| formula | space group | system | theory | remark | result |
|---|---|---|---|---|---|
| gas-phase dissociative electron attachment e⁻ + Mn(OH)(acac) → Mn(acac) + OH⁻ | - | acac: acetylacetonato | r2SCAN-D4//ωB97X-D3(BJ) | not checked against measurements | thermochemical threshold at 0 K 2.62 eV |
| H-passivated Ge(111), one H per top Ge | - | reaction Ge-H* + TiCl4 → Ge-TiCl3* + HCl (ligand exchange on a hydrogen-ended surface), in-plane supercell area 1.25 nm² | transition-state theory on HSE06-D3(BJ)//r2SCAN+rVV10 | not checked against measurements | log10 k (s⁻¹) for barrier crossing from the adsorbed state, 300 °C -0.8; log10 k (s⁻¹) for barrier crossing from the adsorbed state, 400 °C 1.2 |
| Si dangling bond (backed by three Si) with added F near the interface of SiO2 on Si0.75Ge0.25(001) strained to Si | - | distance from interface 2 into the Si₀.₇₅Ge₀.₂₅: 0.8 Å | HISS | one site in one model; the site was built around H, so may be tight; a lower structure may be missing; not checked against measurements | E_bind of F (isolated-atom reference, positive = stable against loss of the atom), same charge 0 with and without the atom 5.62 eV; E_bind(F) (relative to the isolated atom, εF at the VBM of Si₀.₇₅Ge₀.₂₅, positive if exothermic) 5.62 eV; fluorine binding energy referenced to the isolated atom (Fermi energy at the center of the Si₀.₇₅Ge₀.₂₅ bandgap, positive if favorable) 5.62 eV; binding energy relative to an isolated F atom with the Fermi level at the conduction band minimum of Si₀.₇₅Ge₀.₂₅ (positive = bound) 5.44 eV |
| Si(100)-2×1 fully covered by F-Si-Si-F dimers | - | one impact of a neutral 5 eV F atom, 0° incidence, line of flight 1.31 Å from Si located 2.5 Å under the top and 0.63 Å from Si located 3.9 Å under the top, surface temperature 0 K, depths relative to the host's highest atom, below positive | r2SCAN molecular dynamics | one trajectory, not a mean | kinetic energy of the substrate at t = 50.8 fs 0.28 eV; kinetic energy of the substrate at t = 58.3 fs 0.19 eV; kinetic energy of the substrate at t = 68.8 fs 0.36 eV; kinetic energy of the substrate at t = 87.8 fs 2.30 eV; kinetic energy of the substrate at t = 175.2 fs 3.83 eV; kinetic energy of the substrate at t = 259.2 fs 3.36 eV |
| amorphous oxide of In and Ga in the atomic ratio 1:1 | - | Ga atom (neighbours O at 1.84, 1.85 and 1.87 Å; H at 1.65 Å; nearest metal Ga at 2.98 Å; 1.65 Å from the defect) at an O vacancy holding two H (charge 0; as two H on metals; the missing O was bonded to 3 Ga; nearest metals Ga at 1.6 Å, Ga at 2.1 Å, Ga at 2.4 Å, In at 3.3 Å and Ga at 3.4 Å) | r2SCAN ΔSCF | not checked against measurements; a learned potential made the glass; includes a lasting rearrangement of the glass | Ga 2p chemical shift in binding energy, referenced to the average of all Ga sites in the defect-free film 0.23 eV |
| alpha-GeSe | Pnma | Te on Se's site | hybrid DFT (HSE06) | - | only stable charge state q 0.00 e |
| zinc blende ZnSe | - | As on the Se site (As_Se), net magnetization 0 μB (q = +1), 1 μB (q = 0) | DD-r2SCAN | - | configuration-coordinate difference ΔQ between the q = +1 and q = 0 equilibrium geometries 12.82 amu^½ Å; largest atom displacement on changing charge state, +1/0 0.77 Å |
| the reaction ZrI4* + AlH3* → AlH3I* + ZrI3* on Al-terminated D023-ZrAl3(110) | - | - | rev-vdW-DF2 | this method puts whole depositions too far uphill | ΔE of reaction with adsorbates at infinite separation 0.41 eV |
| gas-phase ion-pair formation e⁻ + Ag(Me-amd) → Ag⁺ + Me-amd⁻ + e⁻ | - | Me-amd: N,N'-dimethylacetamidinato | CCSD(T)//ωB97X-D3(BJ) | not checked against measurements | thermochemical threshold at 0 K 7.83 eV |
| [Ti(C₁₀H₁₄N₂O₈)(H₂O)₂]²⁺ in aqueous solution | - | dodecahedral, singlet, ligand bound by 2 amine N and 4 carboxyl O, protonated at carboxyl O ×2; ligand, in any protonation state: ethylenediaminetetraacetate | B3LYP-D4/C-PCM with no outer waters | - | shortest Ti–O bond distance to the ligand's carboxyl O 1.906 Å; maximum bond length d(Ti–O) to the ligand's carboxyl oxygen 2.117 Å; minimum Ti–N_amine distance 2.364 Å; maximum Ti–N_amine distance 2.399 Å; shortest Ti–OH2 bond length 2.192 Å; maximum Ti–O distance to coordinated water 2.247 Å |
| gaseous WCl5(py)⁻ | - | anion of: pentachloro(pyridine)tungsten | ωB97M-V//ωB97X-D3(BJ) | - | multiplicity of the electronic ground state 3 |
| the reaction Si3H8* + I* → SiH3SiH2SiH2* + HI* on Si-terminated tetragonal MoSi2(112) precovered with 5.6 I per nm² | - | 1.24 nm² cell | optB88-vdW//rev-vdW-DF2 | the same calculation in rev-vdW-DF2 missed its lab check on clean surfaces' barriers; the surface itself rearranges; the layer rearranges into a higher form than its reference, and a lower one may exist; the barrier may be far too high, as the path may not begin at the reactant's lowest pose; the search may have missed a lower arrangement of the layer | ΔE‡ from the separately adsorbed reactants 1.48 eV; reverse activation energy relative to the separately adsorbed products 0.92 eV |
| amorphous oxide of Ga and Zn in the atomic ratio 1:2 | - | H atom (neighbours Ga at 1.56 Å (which has 3 O); nearest O at 2.58 and 2.69 Å) at interstitial H (charge -1; as H on metal; nearest metals Ga at 1.6 Å, Ga at 2.4 Å, Zn at 3.0 Å, Zn at 3.2 Å and Zn at 3.3 Å) | LAK on r2SCAN geometries | such values missed their lab check, which had only other elements; a learned potential made the glass; usually not the lowest form at this charge; includes a lasting rearrangement of the glass | ²H quadrupole coupling constant C_Q 0.080 MHz; quadrupolar asymmetry 0.07 |
| amorphous oxide of In and Zn in the atomic ratio 2:1 | - | H atom (of a hydroxyl; nearest O at 1.027 and 1.55 Å; its O has In at 2.20 Å (which has 5 O), In at 2.32 Å (6 O), In at 2.41 Å (6 O)) at an O vacancy holding two H (charge +2; as one H on metal and a hydroxyl; the missing O was bonded to 2 In and 2 Zn; nearest metals Zn at 2.2 Å, In at 2.2 Å, Zn at 2.3 Å, In at 2.6 Å and In at 2.9 Å) | HSE06 on r2SCAN geometries | such values missed their lab check, which had only other elements; a learned potential made the glass; includes a lasting rearrangement of the glass | ²H quadrupole coupling constant C_Q 0.139 MHz; quadrupolar asymmetry 0.10 |
| β-Si₃N₄(0001) with NH₂ and NH coverages of 6.0 and 6.0 nm⁻² | - | band of the skeletal bend at CH bonded to two C (the 3rd highest in wavenumber of 3 such; one mode per cell) at the reacting site after the step N-H* + SiPh(OMe)3 → N-SiPh(OMe)2* + MeOH, 1.5 nm² per periodic cell | rev-vdW-DF2 | such values missed their lab check in r2SCAN+rVV10; the product may have lower forms; less sure, as it couples to atoms that were held | harmonic vibrational wavenumber ν̃ 381 cm⁻¹ |
| 4H-SiC | P63mc | La on Si's site, 4H polytype, quasi-cubic (k) Si site, neutral, 1 unpaired electron, averaged over directions | HSE06 (partly with r2SCAN force constants) + T-matrix and Boltzmann transport | the same calculation in r2SCAN missed its lab check; leaves out scattering by the defect's spin or reorientation; from a small supercell, whose images affect the defect strongly; the force constants are rough | critical defect density nc for a 10% loss of lattice thermal conductivity (LTC) at room temperature 9e+17 per cm³; critical defect density nc for a 50% loss of lattice thermal conductivity (LTC) at room temperature 2.2e+19 per cm³ |
| W(110), with half a layer of O in threefold hollows (2×1) | - | surface W atom (bonded to O and 10 W, and to C of the adsorbate; 1.1 Å below the adsorbate-free surface's top heavy atom; one of 2 alike) beside the adsorbed product of the step InMe3 → InMe2* + Me*, coverage 0.88 per nm² | r2SCAN+rVV10 | the product may have lower forms | r(W-O) 2.09 Å; shortest W-W bond distance 2.64 Å; d_max(W–W) 3.22 Å; tungsten–carbon bond distance to the adsorbate 2.27 Å |
| bixbyite Y₂O₃ | - | Sn on the Y site (Sn_Y), Y site with O coordination number 6 and average bond distance 2.28 Å, supercell moment 0 μB for charge +1, 1 μB for charge 0 | DFT (r2SCAN) | one charge is never the lowest (negative U); the host also self-traps holes; from an extrapolated curve; such barriers missed their lab check, and real ones can be far lower | Eb (Marcus), hole capture, q = 0 1.40 eV |
| [Ba(H₃SiO₄)(H₂O)₈]+ (solvent: water) | - | capped square antiprismatic, singlet, ligand bound by 1 OH, protonated at O ×2 and coordinated O; ligand, in any protonation state: silicate | ωB97M-V/SMD//B3LYP-D4 with 12 explicit outer waters | - | total IAO charge on the outer water molecules 0.37 e |
| reconstructed clean monoclinic HfO₂(001) after replacing O with S at a density of 8.5 per nm² | - | recoil ejection of Hf from the surface, kick along the outward normal to the Hf atom, which has 2 Hf-O and 4 Hf-S bonds to the surface and lies 1.38 Å below the highest atom, 1.06 nm² cell at 0 K, one trajectory after a recoil of 14.1 eV, the departing fragment being the kicked atoms with any ligands that hung on them, less any that have broken away | r2SCAN molecular dynamics | may be off, as the trajectory didn't conserve energy well | M_frag (atomic spheres) at 123.25 fs 0.00 μB; M_frag (atomic spheres) at 153.25 fs 0.00 μB; M_frag (atomic spheres) at 204.25 fs 0.00 μB; M_frag (atomic spheres) at 303.25 fs 0.00 μB |
| fluorine at a Σ7 (321)[1̄11] symmetrical tilt grain boundary in face-centered cubic copper | - | areal solute density 1.05 atoms/nm² | RPBE | the same calculation in r2SCAN missed its lab check | impurity segregation energy at its preferred segregation site, relative to its preferred site in bulk copper (negative if bound) -0.88 eV |
| hydroxylated α-Al2O3(0001), with 5.1 terminal OH and 5.1 bridging OH per nm² | - | surface O atom (bonded to 3 Al; accepting an H bond from O; 2.3 Å below the adsorbate-free surface's top heavy atom) beside intact adsorbed EtOH, coverage 0.73 per nm² | PBEsol ΔSCF on r2SCAN+rVV10 geometries | a bond of the surface opens | O 1s core-level binding energy (CLBE, from the surface's pre-adsorption vacuum level, aligned to one measured peak) 536.44 eV; ΔBE(O 1s) vs. the substrate peak -0.07 eV |
| P-doped γ-InSe (space group R3m), 2% P on the Se sublattice, 3.4×10²⁰ cm⁻³ | - | bulk, neutral dopants in a periodic supercell, site with 3 In neighbors below the layer midplane (along z), pristine r2SCAN+rVV10 lattice constants, 3m site symmetry, SOC neglected | LAK on r2SCAN+rVV10 geometries | not checked against measurements; another form is close in energy, and other methods may prefer it | energy of the VBM above the Fermi level for the undoped host at the same hole concentration, assuming rigid bands 0.237 eV; rigid-band density of states at the Fermi level of the undoped host at the same hole concentration 2.4e+21 per eV per cm³ |
| the aqueous cleavage of the Si-O bond of Si(CH2CH2CF3)(CH3)2-OSiH3 (a cluster model of a silylated oxide or low-k film) by HF with H3O⁺ | - | 3 further explicit waters, etchant at 1 mol/L, its parts already together, direct path with no adduct | LC-ωPBE-D3(BJ)/SMD//B3LYP-D4 | this method missed its lab check | G_rel of the reactant complex (RC) at 25 °C, with the infinitely separated reactants set to zero 31.0 kJ/mol; Gibbs free energy of the transition state (Si–F formation, Si–O cleavage, 3 H transfers) relative to the separated reactants at 25 °C 86.2 kJ/mol; Gibbs energy ΔG of the post-reactive complex relative to the reactants at infinite separation (25 °C) 20.9 kJ/mol |
| amorphous InGaZnO₄ surface with OH at an areal density of 6.9 nm⁻² | - | surface Ga atom (bonded to 4 O, and to O of the adsorbate; 1.0 Å below the adsorbate-free surface's top heavy atom) beside the adsorbed product of the step O-Ti(OiPr)3* + H2O → O-Ti(OH)(OiPr)2* + iPrOH (earlier: Ti(OiPr)4 binds at O-H and loses OiPr as iPrOH), at a coverage of 0.86/nm² | HSE06 ΔSCF on r2SCAN+rVV10 geometries | its lab check passed, but had no case like this; one small patch, and a learned potential made the glass; the surface is metastable, as it has a lower form; its calibration, in a metal, may not carry over; the product may have lower forms | Ga 2p3/2 core-level binding energy (CLBE, from the surface's pre-adsorption vacuum level, aligned to one measured peak) 1122.18 eV |
| (0001) surface of AlN with three fluorine atoms for every four outermost aluminum atoms | - | surface F atom (bonded to Al; accepting an H bond from N; 0.1 Å below the adsorbate-free surface's top heavy atom; F-Al 1.68 Å) beside intact adsorbed NH3, at a coverage of 1.00/nm² | PBEsol ΔSCF on r2SCAN+rVV10 geometries | its lab check passed, but had no case like this; the slab has an unscreened polarization field; the slab's own field lowers the top's lines by roughly 0.55 eV against the substrate's; a bond of the surface opens | F 1s core-level binding energy (CLBE, from the surface's pre-adsorption vacuum level, aligned to one measured peak) 690.95 eV |
| Si–N bond cleavage in water of the SiON model cluster Si(OSiH₃)(NH₂)₂–NHSiH₃ by HF₂⁻ accompanied by NH₄⁺ | - | 3 extra explicit H2O, [preassociated etchant] = 1 M, associative mechanism | ωB97M-V/SMD//B3LYP-D4 | this method missed its lab check; the change with temperature is unreliable; probably overstates the barrier, as another protonated group would leave first; another path, with a much lower barrier, may be taken instead; ωB97M-V's Si-N barriers are far below those from measured etch rates | ΔG‡ at 80 °C (maximum rise in G from the reactants or any prior minimum) 52.8 kJ/mol; log10 k (Eyring, per bond, k in s⁻¹, 80 °C, 1 M preassociated etchant) 5.1 |
| H interstitial close to the Ge(001)/GeO₂ interface | - | 0.1 Å into the Ge from interface 2, bonded to 1 O at charge +1, bonded to 1 O at charge -1 | hybrid DFT (HSE06) | one site in one model; one charge is only metastable; the H stays a proton, with its electrons on the stack's own atoms; this method missed its lab check; includes rebonding | configuration-coordinate difference ΔQ between the +1 and 0 charge states 9.6 amu^½ Å |
| isolated W adatom at a close-packed step edge of Pt(100) | - | - | r2SCAN+rVV10 | this method missed its lab check on barriers; the adatom is metastable, as it's lower once it enters or rearranges the surface | activation energy for adatom hopping along the foot of the step 1.196 eV; E_hop for descent over the step (from the upper edge) 2.255 eV |
| gas-phase dissociative electron attachment e⁻ + GaMe3(py) → GaMe3⁻ + pyridine | - | py: pyridine | PBE0-D3(BJ)//ωB97X-D3(BJ) | not checked against measurements | thermochemical threshold at 0 K 0.89 eV |
| unsupported 6-cation-layer ZrO₂ (101) slab cleaved from the tetragonal P42/nmc phase | - | indexed on a 3.6 × 3.6 × 5.2 Å cell, bare, doped with 1 N for O and 1 F for O per 45 Å² cell, dopants in the middle layers | one-shot HSE06 on r2SCAN+rVV10 orbitals and geometries | not checked against measurements | energy of solution of N from HF and NH₃, releasing H₂O 1.768 eV per N |
| amorphous oxide of In and Ga in the atomic ratio 1:5 | - | Ga atom (bonded to 4 O; 2.87 Å from the defect) at an O vacancy (charge 0; the missing O was bonded to 3 Ga; nearest metals Ga at 1.5 Å, Ga at 1.8 Å, Ga at 2.4 Å, Ga at 2.9 Å and In at 3.6 Å) | LAK on r2SCAN geometries | such values missed their lab check; a learned potential made the glass | ⁷¹Ga quadrupole coupling constant (C_Q) 13.6 MHz |